Simulation summary

Formula, Space group, System, Functional, Result
MnFe2Ga3, C2/m, -, DFT-r2SCAN, calculated band gap Eg 0.00 eV
Ho2HgPb3, Cmmm, -, "r2SCAN, from the optical spectrum", plasma frequency ωp of the free electrons 5.15 eV
Au8GeS6, Pna21, -, DFT-r2SCAN, ρ_calc 8.84 g/cm³; energy relative to the most stable decomposition products 114 meV per atom; crystal binding energy relative to isolated atoms 3.32 eV per atom
ordered Mg0.2Zn0.8Te, I-4, "temperature: 900, bands: hse06, carriers: electrons, doping: 19", strained cells' stresses (r2SCAN+rVV10), P-wave modulus M as provided to AMSET 78 GPa
Ba2BiNbO6, C2/m, -, r2SCAN+rVV10, ΔHf -2.76 eV per atom
LiTlCdSe3, Cm, (31-1) surface plane, r2SCAN+rVV10, surface energy σ 0.52 J m⁻²
double perovskite barium manganese tungstate, Fm-3m, -, "HSE06, on the structure from r2SCAN+U", clamped-ion dielectric permittivity ε(∞) 4.37
Ge2Te3, C2, -, r2SCAN+D4, ΔHf -0.04 eV per atom